Relaxed structures from a DFT study of interstitial Fe in Al2O3 (R-3c)

They can include metastable forms and reference structures, such as a clean host or a free molecule. Learned potentials proposed many of the starting structures, and made any amorphous part.

A periodic cell (Al76FeO114, charge +2), relaxed in HSE06:
191
Lattice="4.7596 10.9917 -4.3321 7.1393 -9.6178 -4.3321 -11.8989 -1.374 -4.3321" pbc="T T T"
Al 0 0.039 -11.102
Al -0.004 -2.734 -10.902
Al -2.39 1.389 -10.603
Al 2.385 1.38 -10.593
O 1.632 -2.81 -9.768
O -0.775 -1.263 -9.802
O 4.047 -1.262 -9.752
O -3.316 0.02 -9.755
O -0.732 1.268 -9.753
O -0.923 4.127 -9.752
O -3.092 -5.373 -9.747
O -0.851 -4.103 -9.732
O -3.091 -2.869 -9.747
O 1.44 -0.006 -9.748
O 6.217 0.002 -9.745
O 4.027 1.254 -9.74
O -3.109 2.863 -9.75
O 1.648 2.859 -9.75
O -3.106 5.383 -9.744
Al 0.021 -5.573 -8.895
Al -4.777 -5.504 -8.908
Al 7.133 -1.375 -8.911
Al -2.452 -1.337 -8.924
Al 2.44 -1.328 -8.917
Al -4.758 2.745 -8.909
Al 4.758 2.74 -8.898
Al 0 2.773 -8.911
Al -2.374 6.867 -8.909
Fe 0 -2.748 -8.665
Al -4.758 -8.236 -8.431
Al -2.44 -4.168 -8.412
Al 2.452 -4.159 -8.406
Al -4.779 0.013 -8.421
Al 4.777 0.008 -8.421
Al 9.498 0.013 -8.444
Al -0.021 0.077 -8.435
Al -2.378 4.119 -8.429
Al 2.379 4.116 -8.419
Al -4.741 8.256 -8.442
O -3.832 -9.605 -7.587
O -6.408 -8.356 -7.584
O -1.649 -8.355 -7.58
O -4.027 -6.75 -7.59
O 0.731 -6.763 -7.577
O -6.217 -5.498 -7.585
O -1.44 -5.49 -7.582
O 3.316 -5.516 -7.575
O -4.047 -4.233 -7.578
O 5.483 -4.235 -7.589
O -1.632 -2.686 -7.562
O -6.409 -2.633 -7.579
O 3.091 -2.627 -7.583
O 7.852 -2.635 -7.584
O -3.828 -1.379 -7.587
O 0.851 -1.393 -7.598
O 5.677 -1.373 -7.58
O 10.423 -1.396 -7.638
O -6.413 -0.111 -7.577
O -1.655 -0.131 -7.591
O 3.092 -0.123 -7.583
O 7.867 -0.113 -7.574
O -4.032 1.484 -7.581
O 0.732 1.494 -7.582
O 5.486 1.484 -7.576
O 10.247 1.484 -7.59
O -1.455 2.744 -7.589
O 3.301 2.743 -7.578
O 8.062 2.748 -7.583
O -6.215 2.753 -7.572
O -4.027 4.002 -7.581
O 0.726 4.011 -7.584
O 5.485 4.004 -7.581
O -6.387 5.61 -7.634
O -1.658 5.606 -7.58
O 3.099 5.602 -7.578
O -3.85 6.872 -7.576
O 0.917 6.869 -7.583
O -1.655 8.13 -7.583
O -6.424 8.161 -7.646
O -4.034 9.73 -7.575
O 0.775 -4.233 -7.528
Al 9.477 -2.751 -6.766
Al -4.737 5.474 -6.76
Al -7.134 -6.87 -6.742
Al -2.385 -6.876 -6.737
Al 2.39 -6.884 -6.727
Al 4.771 -2.754 -6.737
Al -4.769 -2.748 -6.731
Al -7.139 1.373 -6.738
Al -2.382 1.382 -6.74
Al 2.379 1.38 -6.733
Al 7.135 1.379 -6.741
Al -0.005 5.493 -6.743
Al 4.752 5.475 -6.741
Al -2.377 9.617 -6.741
Al 0.003 -2.762 -6.428
Al 2.375 -9.618 -6.255
Al -4.762 -5.495 -6.257
Al 4.764 -5.501 -6.257
Al -7.134 -1.371 -6.254
Al 7.128 -1.368 -6.26
Al -9.518 2.742 -6.265
Al -4.757 2.74 -6.258
Al -0.001 2.749 -6.259
Al 4.755 2.743 -6.253
Al -2.37 6.87 -6.267
Al 2.358 6.865 -6.254
Al 7.154 6.854 -6.253
Al 0 -5.535 -6.227
Al -2.403 -1.352 -6.238
Al 2.422 -1.371 -6.232
O 4.028 -9.726 -5.417
O 1.648 -8.132 -5.414
O 6.414 -8.126 -5.416
O -0.928 -6.882 -5.411
O 3.837 -6.87 -5.415
O -3.105 -5.608 -5.423
O 1.652 -5.606 -5.408
O 6.413 -5.606 -5.422
O -5.485 -4.008 -5.414
O -0.715 -4.039 -5.352
O 4.032 -4.009 -5.424
O -3.29 -2.751 -5.421
O -8.057 -2.747 -5.415
O 1.476 -2.726 -5.36
O 6.222 -2.749 -5.418
O -10.239 -1.48 -5.419
O -5.481 -1.485 -5.418
O -0.753 -1.488 -5.363
O 4.047 -1.487 -5.414
O -7.866 0.111 -5.413
O -3.113 0.12 -5.417
O 1.64 0.094 -5.43
O 6.416 0.113 -5.409
O -10.44 1.379 -5.42
O -5.684 1.378 -5.409
O -0.924 1.369 -5.426
O 3.832 1.365 -5.416
O -7.872 2.627 -5.416
O -3.108 2.638 -5.417
O 1.649 2.629 -5.415
O 6.403 2.637 -5.411
O -0.727 4.232 -5.421
O 4.026 4.231 -5.411
O -5.484 4.253 -5.406
O -3.311 5.501 -5.411
O 1.454 5.495 -5.411
O 6.215 5.488 -5.414
O 4.025 6.747 -5.44
O -0.73 6.755 -5.418
O 1.642 8.36 -5.416
O 6.424 8.357 -5.442
O 3.829 9.628 -5.443
Al 4.76 8.245 -4.725
Al 4.761 -8.238 -4.58
Al -2.398 -4.134 -4.555
Al 2.401 -4.134 -4.554
Al -9.518 0.006 -4.578
Al -4.761 0.003 -4.569
Al 0 0.018 -4.56
Al 4.765 0.002 -4.566
Al -2.36 4.108 -4.577
Al 2.373 4.118 -4.576
Al 2.378 -6.876 -4.086
Al -4.765 -2.745 -4.089
Al 4.766 -2.747 -4.087
Al -7.14 1.349 -4.087
Al -2.381 1.377 -4.089
Al 2.387 1.378 -4.089
Al -0.005 5.494 -4.099
Al 4.76 5.478 -4.105
Al -0.001 -2.749 -3.94
O -4.034 -1.261 -3.254
O -1.456 0.008 -3.251
O 3.306 0.001 -3.255
O 0.733 1.265 -3.255
O -1.643 2.859 -3.254
O 3.111 2.866 -3.251
O 3.111 -5.387 -3.248
O 0.931 -4.132 -3.223
O -1.664 -2.862 -3.224
O 3.118 -2.864 -3.249
O 0.734 -1.252 -3.226
O -6.216 -0.005 -3.246
O -4.031 1.259 -3.248
O 0.928 4.13 -3.249
O 3.119 5.401 -3.235
Al -2.395 -1.358 -2.413
Al 2.401 -1.369 -2.412
Al 0.004 2.753 -2.413
Al 0.007 0.021 -1.924

A periodic cell (Al76FeO114, charge +1, net moment 3 μB), relaxed in HSE06:
191
Lattice="4.7596 10.9917 -4.3321 7.1393 -9.6178 -4.3321 -11.8989 -1.374 -4.3321" pbc="T T T"
Al 0.013 -0.009 -11.06
Al 0.001 -2.753 -10.587
Al 2.381 1.377 -10.591
Al -2.38 1.373 -10.476
O 4.024 -1.263 -9.752
O 1.653 2.861 -9.752
O -0.924 4.127 -9.751
O -3.11 5.385 -9.751
O -3.106 -5.386 -9.745
O -0.922 -4.123 -9.744
O -3.107 -2.865 -9.744
O 1.65 -2.86 -9.748
O -0.723 -1.266 -9.745
O -3.308 -0.008 -9.726
O 1.459 0.001 -9.749
O 6.198 -0.016 -9.744
O 8.72 1.188 -9.676
O -0.72 1.261 -9.729
O 4.03 1.263 -9.749
O -3.113 2.867 -9.73
Al -4.756 -5.491 -8.904
Al 0 -5.493 -8.904
Al -2.374 -1.391 -8.905
Al 2.381 -1.376 -8.907
Al 7.131 -1.382 -8.899
Al 4.753 2.747 -8.902
Al -4.775 2.75 -8.908
Al 0.011 2.761 -8.91
Al -2.38 6.873 -8.909
Al -4.743 -8.231 -8.421
Al -2.38 -4.125 -8.421
Al 2.377 -4.116 -8.427
Al -4.771 -0.013 -8.42
Al 0.016 -0.003 -8.422
Al 4.754 0 -8.424
Al 9.511 -0.037 -8.406
Al -2.385 4.138 -8.424
Al 2.384 4.123 -8.425
Al -4.76 8.24 -8.425
O -3.844 -9.619 -7.584
O -1.655 -8.356 -7.583
O -4.029 -6.755 -7.582
O 0.716 -6.754 -7.581
O -6.216 -5.499 -7.587
O -1.459 -5.494 -7.579
O 3.313 -5.495 -7.588
O -4.031 -4.235 -7.58
O 0.73 -4.234 -7.579
O 5.49 -4.205 -7.587
O -6.412 -2.636 -7.582
O -1.649 -2.638 -7.579
O 3.106 -2.634 -7.583
O 7.869 -2.637 -7.579
O -3.836 -1.379 -7.579
O 0.924 -1.374 -7.58
O 5.681 -1.368 -7.581
O 10.444 -1.384 -7.576
O -6.413 -0.114 -7.577
O -1.647 -0.119 -7.6
O 3.107 -0.112 -7.584
O 7.864 -0.121 -7.563
O -4.04 1.486 -7.601
O 0.735 1.49 -7.583
O 5.488 1.486 -7.584
O -6.219 2.747 -7.581
O 3.302 2.748 -7.582
O -1.452 2.756 -7.603
O -4.037 4.013 -7.584
O 0.731 4.012 -7.587
O 5.482 4.011 -7.579
O -6.41 5.608 -7.581
O -1.653 5.613 -7.585
O 3.109 5.604 -7.58
O -3.838 6.871 -7.586
O 0.922 6.869 -7.584
O -6.413 8.131 -7.585
O -1.654 8.133 -7.584
O -4.037 9.73 -7.583
O -6.396 -8.362 -7.545
O 10.237 1.463 -7.534
O 8.048 2.763 -7.537
Al -2.38 1.375 -6.853
Al -7.139 -6.857 -6.732
Al -2.379 -6.869 -6.738
Al 2.342 -6.833 -6.741
Al -4.762 -2.751 -6.74
Al 9.519 -2.754 -6.734
Al 0.004 -2.748 -6.739
Al 4.757 -2.725 -6.741
Al -7.141 1.37 -6.739
Al 2.384 1.373 -6.742
Al 7.123 1.362 -6.725
Al -4.76 5.501 -6.743
Al -0.002 5.5 -6.745
Al 4.758 5.496 -6.736
Al -2.397 9.608 -6.741
Al -4.757 -5.493 -6.257
Al -0.017 -5.488 -6.256
Al 4.775 -5.439 -6.27
Al -7.14 -1.375 -6.259
Al -2.38 -1.387 -6.265
Al 2.381 -1.375 -6.261
Al 7.141 -1.378 -6.253
Al 4.755 2.748 -6.255
Al -9.502 2.757 -6.256
Al -4.773 2.757 -6.269
Al 0.016 2.759 -6.273
Al 2.382 6.847 -6.256
Al -2.38 6.875 -6.263
Al 7.135 6.87 -6.258
Al 2.331 -9.643 -6.242
O -3.123 0.118 -5.452
O -0.909 1.358 -5.461
O -3.098 2.659 -5.463
O 6.444 -8.154 -5.401
O 1.658 -8.125 -5.41
O -0.922 -6.87 -5.415
O 3.844 -6.823 -5.404
O -3.108 -5.608 -5.416
O 1.643 -5.602 -5.416
O 6.415 -5.615 -5.419
O -5.489 -4.009 -5.417
O -0.732 -4.006 -5.414
O 4.029 -3.995 -5.418
O -8.06 -2.75 -5.419
O -3.303 -2.745 -5.411
O 1.455 -2.745 -5.415
O 6.217 -2.748 -5.414
O -10.235 -1.491 -5.416
O -5.491 -1.489 -5.415
O -0.731 -1.482 -5.414
O 4.03 -1.482 -5.417
O -7.865 0.112 -5.414
O 1.658 0.111 -5.418
O 6.408 0.109 -5.41
O -10.434 1.377 -5.42
O -5.676 1.375 -5.413
O 3.837 1.374 -5.416
O -7.862 2.636 -5.414
O 1.651 2.635 -5.413
O 6.405 2.631 -5.414
O -5.486 4.235 -5.412
O -0.725 4.243 -5.435
O 4.032 4.234 -5.413
O -3.304 5.505 -5.422
O 1.458 5.489 -5.417
O 6.215 5.495 -5.418
O -0.729 6.758 -5.419
O 4.033 6.755 -5.414
O 1.649 8.326 -5.41
O 6.409 8.356 -5.418
O 3.826 9.616 -5.41
Al -2.384 -4.124 -4.572
Al 2.38 -4.114 -4.573
Al -9.514 -0.002 -4.573
Al -4.776 -0.013 -4.577
Al 0.024 -0.012 -4.583
Al 4.755 -0.002 -4.573
Al 2.385 4.122 -4.573
Al -2.372 4.158 -4.592
Al 4.762 8.238 -4.57
Al 4.75 -8.265 -4.323
Al -2.37 1.395 -4.342
Al 2.355 -6.859 -4.082
Al -4.763 -2.753 -4.093
Al -0.001 -2.756 -4.092
Al 4.763 -2.746 -4.093
Al -7.145 1.375 -4.093
Al 2.386 1.374 -4.095
Al 0.008 5.504 -4.098
Al 4.758 5.498 -4.09
O 3.111 -5.388 -3.251
O 0.925 -4.125 -3.25
O 3.112 -2.865 -3.251
O -1.464 -0.047 -3.261
O 3.302 -0.001 -3.25
O -4.064 1.284 -3.264
O 0.722 1.254 -3.256
O -1.581 2.934 -3.321
O 0.941 4.137 -3.254
O -1.649 -2.875 -3.247
O -4.036 -1.255 -3.247
O 0.736 -1.268 -3.25
O -6.225 -0.003 -3.245
O 3.109 2.858 -3.248
O 3.115 5.385 -3.246
Al -2.396 -1.431 -2.395
Al 2.396 -1.383 -2.41
Al 0.049 2.773 -2.423
Fe -2.38 1.374 -2.166
Al 0.038 -0.038 -1.924

A periodic cell (Al76FeO114, net moment 2 μB), relaxed in HSE06:
191
Lattice="4.7596 10.9917 -4.3321 7.1393 -9.6178 -4.3321 -11.8989 -1.374 -4.3321" pbc="T T T"
Al -0.008 0.029 -11.073
Al 0 -2.748 -10.79
Al -2.382 1.381 -10.588
Al 2.384 1.378 -10.591
O -3.15 -5.407 -9.752
O -0.987 -4.252 -9.8
O -3.115 -2.866 -9.758
O 1.796 -2.851 -9.8
O -0.809 -1.141 -9.8
O 1.455 0.009 -9.758
O -0.728 1.309 -9.752
O 4.037 1.265 -9.751
O 4.054 -1.253 -9.746
O -3.322 0.016 -9.746
O 6.227 0.002 -9.744
O -3.11 2.865 -9.749
O 1.656 2.866 -9.749
O -0.924 4.133 -9.748
O -3.108 5.384 -9.749
Al -4.781 -5.503 -8.907
Al 0.011 -5.531 -8.904
Al -2.415 -1.366 -8.904
Al 7.142 -1.377 -8.905
Al 2.404 -1.347 -8.904
Al 4.763 2.746 -8.904
Al -4.758 2.752 -8.905
Al 0.004 2.77 -8.907
Al -2.376 6.868 -8.905
Fe 0 -2.748 -8.665
Al -4.763 -8.242 -8.426
Al -2.404 -4.149 -8.426
Al 2.415 -4.13 -8.426
Al -4.777 0.015 -8.423
Al -0.011 0.035 -8.426
Al 4.781 0.008 -8.423
Al 9.511 0.009 -8.429
Al -2.376 4.124 -8.426
Al 2.384 4.123 -8.425
Al -4.748 8.246 -8.429
O -3.838 -9.613 -7.587
O -6.414 -8.351 -7.585
O -1.656 -8.362 -7.581
O -4.037 -6.761 -7.578
O 0.728 -6.805 -7.578
O -6.227 -5.498 -7.586
O -1.455 -5.505 -7.572
O 3.322 -5.512 -7.584
O -4.054 -4.243 -7.584
O 5.494 -4.237 -7.578
O -6.416 -2.635 -7.581
O 3.115 -2.63 -7.572
O 7.864 -2.639 -7.587
O 5.69 -1.375 -7.581
O 10.434 -1.388 -7.614
O -3.878 -1.349 -7.578
O -6.421 -0.108 -7.581
O -1.66 -0.109 -7.572
O 3.15 -0.089 -7.578
O 7.871 -0.11 -7.58
O -4.034 1.493 -7.581
O 0.732 1.511 -7.584
O 5.497 1.493 -7.581
O 10.244 1.499 -7.598
O -6.22 2.75 -7.58
O -1.457 2.755 -7.578
O 3.306 2.752 -7.581
O 8.061 2.752 -7.58
O -4.027 4.008 -7.587
O 0.732 4.02 -7.586
O 5.489 4.009 -7.581
O -6.395 5.608 -7.615
O -1.645 5.608 -7.585
O 3.106 5.609 -7.582
O -3.823 6.867 -7.598
O 0.921 6.871 -7.58
O -6.419 8.145 -7.614
O -1.648 8.131 -7.58
O -4.031 9.726 -7.58
O 0.809 -4.354 -7.53
O -1.796 -2.645 -7.53
O 0.987 -1.244 -7.53
Al -7.138 -6.87 -6.74
Al -2.384 -6.873 -6.739
Al 2.382 -6.877 -6.742
Al 4.765 -2.75 -6.739
Al 9.498 -2.769 -6.741
Al -4.767 -2.747 -6.742
Al -7.144 1.374 -6.736
Al -2.381 1.38 -6.739
Al 2.385 1.38 -6.742
Al 7.142 1.378 -6.736
Al -4.731 5.488 -6.741
Al -0.001 5.495 -6.74
Al 4.756 5.484 -6.74
Al -2.377 9.613 -6.736
Al 0 -2.748 -6.54
Al 2.379 -9.618 -6.258
Al -4.762 -5.492 -6.262
Al 0.008 -5.525 -6.256
Al 4.757 -5.5 -6.262
Al -7.139 -1.373 -6.258
Al -2.409 -1.366 -6.256
Al 2.401 -1.353 -6.256
Al 7.134 -1.372 -6.258
Al -9.524 2.742 -6.256
Al -4.759 2.742 -6.258
Al 0.005 2.748 -6.262
Al 4.76 2.747 -6.258
Al -2.373 6.868 -6.256
Al 2.368 6.867 -6.258
Al 7.148 6.861 -6.258
O 4.031 -9.728 -5.418
O 1.654 -8.137 -5.412
O 6.41 -8.131 -5.417
O -0.922 -6.875 -5.41
O 3.838 -6.873 -5.417
O -3.109 -5.604 -5.418
O 1.655 -5.621 -5.399
O 6.402 -5.615 -5.416
O -5.492 -4.009 -5.417
O -0.72 -4.023 -5.383
O 4.028 -4.012 -5.418
O -8.061 -2.749 -5.418
O -3.316 -2.745 -5.399
O 1.465 -2.734 -5.383
O 6.209 -2.747 -5.417
O -10.245 -1.487 -5.416
O -5.494 -1.486 -5.412
O -0.744 -1.486 -5.383
O 4.035 -1.483 -5.41
O -7.871 0.102 -5.412
O -3.113 0.114 -5.41
O 1.661 0.122 -5.399
O 6.405 0.116 -5.419
O -10.446 1.37 -5.417
O -5.682 1.367 -5.419
O -0.919 1.372 -5.418
O 3.84 1.379 -5.412
O -7.872 2.611 -5.414
O -3.106 2.629 -5.417
O 1.654 2.639 -5.417
O 6.404 2.644 -5.412
O -5.48 4.231 -5.426
O -0.718 4.23 -5.416
O 4.03 4.233 -5.418
O -3.262 5.471 -5.42
O 1.457 5.495 -5.417
O 6.215 5.494 -5.416
O -0.723 6.756 -5.417
O 4.028 6.753 -5.431
O 1.651 8.358 -5.416
O 6.416 8.355 -5.431
O 3.834 9.623 -5.431
Al 4.76 8.244 -4.657
Al 4.759 -8.24 -4.573
Al -2.392 -4.124 -4.569
Al 2.387 -4.131 -4.569
Al -9.523 -0.001 -4.573
Al -4.763 -0.002 -4.572
Al 0.004 0.011 -4.569
Al 4.76 0.004 -4.572
Al -2.362 4.107 -4.574
Al 2.376 4.12 -4.573
Al 2.38 -6.874 -4.092
Al -4.763 -2.746 -4.092
Al 4.757 -2.745 -4.093
Al -7.144 1.351 -4.091
Al -2.381 1.37 -4.093
Al 2.383 1.376 -4.092
Al 0 5.492 -4.094
Al 4.755 5.485 -4.097
Al 0 -2.748 -4.009
O -1.644 2.852 -3.254
O 0.92 4.117 -3.253
O 3.099 5.374 -3.266
O 3.108 -5.385 -3.248
O 0.925 -4.127 -3.235
O -1.657 -2.859 -3.235
O 3.109 -2.862 -3.25
O -4.032 -1.262 -3.248
O 0.732 -1.257 -3.235
O -6.215 -0.011 -3.249
O -1.456 0.002 -3.25
O 3.303 0.001 -3.248
O -4.03 1.257 -3.249
O 0.73 1.262 -3.248
O 3.106 2.857 -3.248
Al -2.389 -1.365 -2.408
Al 2.392 -1.371 -2.408
Al -0.001 2.749 -2.408
Al 0.003 0.012 -1.926

A periodic cell (Al76FeO114, charge -1, net moment 3 μB), relaxed in HSE06:
191
Lattice="4.7596 10.9917 -4.3321 7.1393 -9.6178 -4.3321 -11.8989 -1.374 -4.3321" pbc="T T T"
Al 0.003 -0.01 -11.052
Al -0.013 -2.746 -10.58
Al 2.374 1.376 -10.589
Al -2.385 1.371 -10.476
O -0.915 -4.138 -9.755
O 1.657 -2.877 -9.757
O 4.025 -1.272 -9.76
O 6.192 -0.014 -9.75
O -3.109 -5.382 -9.742
O -3.11 -2.871 -9.749
O -0.73 -1.261 -9.726
O -3.307 -0.005 -9.713
O 1.462 0.002 -9.747
O -0.726 1.263 -9.714
O 4.021 1.256 -9.749
O -3.112 2.885 -9.73
O 1.651 2.867 -9.741
O -0.918 4.142 -9.741
O -3.11 5.396 -9.749
O 8.682 1.306 -9.605
Al -4.757 -5.476 -8.898
Al 0.002 -5.503 -8.916
Al 2.386 -1.383 -8.919
Al 7.144 -1.377 -8.907
Al 4.754 2.735 -8.907
Al -4.784 2.756 -8.924
Al 0.005 2.761 -8.904
Al -2.378 6.886 -8.909
Al -2.392 -1.407 -8.826
Al 9.515 -0.03 -8.485
Al -4.733 -8.209 -8.38
Al -2.379 -4.129 -8.426
Al 2.407 -4.137 -8.439
Al -4.773 -0.012 -8.424
Al 0.012 -0.016 -8.415
Al 4.762 -0.009 -8.428
Al -2.391 4.146 -8.424
Al 2.382 4.123 -8.418
Al -4.768 8.239 -8.428
O -4.065 1.538 -7.663
O -1.661 -8.354 -7.578
O 0.711 -6.766 -7.584
O -4.021 -6.74 -7.562
O -6.215 -5.485 -7.572
O -1.455 -5.507 -7.585
O 3.315 -5.513 -7.581
O 0.754 -4.271 -7.609
O -4.029 -4.231 -7.573
O 5.496 -4.236 -7.582
O -1.639 -2.676 -7.618
O 3.136 -2.653 -7.598
O -6.416 -2.633 -7.583
O 7.861 -2.646 -7.573
O -3.866 -1.389 -7.627
O 0.974 -1.403 -7.64
O 5.682 -1.38 -7.587
O 10.44 -1.386 -7.558
O -6.428 -0.112 -7.588
O -1.639 -0.124 -7.553
O 3.121 -0.12 -7.587
O 7.864 -0.117 -7.568
O 0.736 1.485 -7.589
O 5.488 1.484 -7.592
O 3.299 2.74 -7.583
O -6.239 2.757 -7.593
O -1.463 2.766 -7.614
O -4.043 4.028 -7.59
O 0.727 4.012 -7.58
O 5.477 4.009 -7.586
O -6.412 5.599 -7.586
O -1.647 5.613 -7.58
O 3.105 5.598 -7.58
O -3.837 6.867 -7.585
O 0.926 6.876 -7.583
O -6.398 8.125 -7.553
O -1.658 8.128 -7.584
O -4.041 9.725 -7.587
O -3.825 -9.608 -7.543
O -6.396 -8.338 -7.509
O 10.237 1.477 -7.522
O 8.048 2.788 -7.504
Al -2.421 1.395 -6.868
Al 2.359 -6.872 -6.753
Al 0.021 -2.8 -6.842
Al -2.375 -6.865 -6.729
Al -7.137 -6.85 -6.72
Al -4.732 -2.716 -6.747
Al 4.772 -2.749 -6.74
Al 9.513 -2.742 -6.735
Al -7.159 1.374 -6.75
Al 2.381 1.358 -6.744
Al 7.134 1.363 -6.73
Al -4.766 5.499 -6.744
Al 0.01 5.506 -6.735
Al 4.747 5.5 -6.743
Al -2.399 9.607 -6.745
Al 2.359 -9.65 -6.257
Al -4.753 -5.476 -6.25
Al 0.001 -5.521 -6.261
Al 4.794 -5.485 -6.251
Al -7.161 -1.386 -6.271
Al 2.384 -1.405 -6.27
Al 7.148 -1.369 -6.26
Al 4.75 2.744 -6.263
Al -9.517 2.763 -6.264
Al -4.778 2.751 -6.279
Al 0.001 2.751 -6.268
Al -2.379 6.86 -6.26
Al 2.377 6.925 -6.253
Al 7.133 6.878 -6.267
Al -2.278 -1.274 -6.006
O -3.38 0.232 -5.675
O -0.485 -1.623 -5.614
O -0.929 1.384 -5.494
O -3.109 2.656 -5.452
O 1.644 -8.136 -5.417
O -0.924 -6.885 -5.416
O 3.853 -6.874 -5.402
O -3.103 -5.602 -5.41
O 1.662 -5.631 -5.422
O 6.428 -5.587 -5.39
O -0.712 -4.065 -5.427
O -5.479 -3.999 -5.41
O 4.061 -4.02 -5.409
O 1.546 -2.82 -5.439
O -8.076 -2.749 -5.418
O -3.281 -2.72 -5.401
O 6.221 -2.738 -5.412
O -10.266 -1.493 -5.416
O -5.521 -1.499 -5.422
O 4.035 -1.492 -5.421
O -7.89 0.106 -5.426
O 1.657 0.099 -5.437
O 6.392 0.114 -5.43
O -10.407 1.395 -5.412
O -5.743 1.398 -5.435
O 3.83 1.369 -5.422
O -7.884 2.642 -5.421
O 1.647 2.632 -5.423
O 6.39 2.633 -5.426
O -5.485 4.224 -5.423
O -0.726 4.228 -5.415
O 4.025 4.229 -5.421
O -3.294 5.483 -5.417
O 1.457 5.501 -5.42
O 6.212 5.498 -5.429
O 4.029 6.746 -5.413
O -0.733 6.752 -5.416
O 1.631 8.348 -5.395
O 6.405 8.35 -5.416
O 3.864 9.567 -5.328
O 6.53 -8.072 -5.248
Al -2.359 -4.124 -4.569
Al 2.415 -4.149 -4.577
Al -0.011 -0.059 -4.63
Al -9.532 -0.008 -4.576
Al -4.853 0.004 -4.607
Al 4.751 -0.003 -4.581
Al -2.371 4.099 -4.566
Al 2.374 4.121 -4.581
Al 4.763 8.219 -4.549
Al -2.433 1.226 -4.361
Al 4.762 -8.233 -4.322
O -1.786 -0.523 -4.286
Al 0.048 -2.787 -4.169
Al 2.359 -6.876 -4.09
Al -4.758 -2.743 -4.086
Al 4.761 -2.739 -4.087
Al -7.172 1.378 -4.101
Al 2.358 1.365 -4.1
Al 0.005 5.495 -4.093
Al 4.743 5.496 -4.098
O 3.119 -5.392 -3.255
O 0.937 -4.14 -3.26
O -1.612 -2.889 -3.268
O 0.684 -1.275 -3.279
O -4.073 -1.247 -3.253
O -6.266 -0.008 -3.262
O 3.284 -0.009 -3.258
O 0.709 1.247 -3.27
O -4.127 1.264 -3.305
O 3.1 2.856 -3.263
O 3.101 5.384 -3.252
O 3.109 -2.86 -3.242
O -1.61 2.872 -3.212
O 0.93 4.124 -3.249
Al -2.248 -1.211 -2.691
Al 2.335 -1.37 -2.417
Al 0.046 2.736 -2.39
Fe -2.247 1.186 -2.172
Al -0.079 0.004 -1.845
